| Compound | System | Theory | Remark | Result |
|---|---|---|---|---|
| O vacancy with added F near the amorphous SiO2/amorphous InGaZnO4 interface | 1.2 Å into the amorphous InGaZnO4 from interface 2 | DFT (r2SCAN) | one site in one model; not checked against measurements | binding energy of F relative to a free F atom (positive if bound), charge state +1 before and after binding 5.89 eV; F binding energy with EF at the conduction band edge of a-InGaZnO4 (free-atom reference, positive = bound) 5.34 eV |
| an O vacancy with added F near the interface of amorphous Al2O3 on amorphous InGaZnO4 | 2.4 Å into the amorphous InGaZnO4 from interface 1 | DFT (r2SCAN) | one site in one model; not checked against measurements | binding energy of F relative to a free F atom (positive if bound), charge state +1 before and after binding 6.18 eV |